{"compound": "zinc oxide", "system": "nearest-neighbor In_{Zn}–v_{Zn} pair, charge 0, spin 1/2, about C1 symmetry, nucleus: Zn with 4 O at 1.96 to 1.98 Å, 4.8 Å from the atom with the most spin", "method": "DD-PBE0 on HSE06 geometries", "remark": "the isotropic part lacks core polarization", "isotropic ⁶⁷Zn hyperfine coupling a [MHz]": -1.68, "axial ⁶⁷Zn hyperfine coupling b (A∥ = a + 2b) [MHz]": 0.33}